Formula & Symmetry & Case & Method & PCE under a 405 nm laser [%] & V$_{oc}$ under 405 nm laser irradiation [V] & Short-circuit current per unit incident power under 405 nm laser illumination [mA/W] & Fill factor (FF) under a 405 nm laser [%] \\
\hline
Pb2HfO4 & Pbam & light: 405, lifetime: 1, gap: HSE06, bands: semilocal & a photovoltaic cell's simulation (drift-diffusion, with HSE06's gap and AMSET on r2SCAN's bands) & 1.1 & 2.15 & 10 & 49 \\